{"formula": "Ti2AlN", "sg": "P63/mmc", "case": "Mg migration by the vacancy mechanism, on Al's site, paired with a vacancy of Al", "xc": "r2SCAN", "remark": "not checked against measurements", "vacancy–solute binding energy, positive for attraction [eV]": -0.03}